Computed values

According to r2SCAN, ZnCr5Se8 in F-43m has a single-axis rms displacement u_rms (Zn, 298 K) of 0.108 Å, a single-axis rms displacement u_rms (Cr, 298 K) of 0.097 Å and a single-axis rms displacement u_rms (Se, 298 K) of 0.101 Å. At the r2SCAN level, Ba6Mg11F34 in P-1 shows a single-axis rms displacement u_rms (Ba, 298 K) of 0.094 Å, a single-axis rms displacement u_rms (Mg, 298 K) of 0.082 Å and a single-axis rms displacement u_rms (F, 298 K) of 0.108 Å. According to r2SCAN+U, Ca2VO3 in P-3m1 has a single-axis rms displacement u_rms (Ca, 298 K) of 0.066 Å, a single-axis rms displacement u_rms (V, 298 K) of 0.062 Å and a single-axis rms displacement u_rms (O, 298 K) of 0.071 Å. According to r2SCAN, Ca122 (CaFe2As2) in I4/mmm has a single-axis rms displacement u_rms (Ca, 298 K) of 0.125 Å, a single-axis rms displacement u_rms (Fe, 298 K) of 0.104 Å and a single-axis rms displacement u_rms (As, 298 K) of 0.104 Å.